{"compound": "IrCo3GeSi3", "space_group": "R3", "system": "at 5 GPa", "method": "HSE06 hybrid DFT", "calculated band gap [eV]": 0.15}
{"compound": "Ti₂HfO₆", "space_group": "I4/mmm", "method": "DFT (PBEsol)", "formation energy [eV per atom]": -3.12}
{"compound": "PdPtCo₂", "space_group": "Pmmm", "method": "MACE-MPA-0 (machine-learned potential)", "lowest optical phonon at the zone centre (negative if imaginary) [cm⁻¹]": 92.90}
{"compound": "SnGaTe₂", "space_group": "P4/mmm", "method": "r2SCAN meta-GGA", "density of states within about 0.2 eV of the Fermi level [states/eV per atom]": 0.495, "mean Fermi velocity [10⁵ m/s]": 6.117}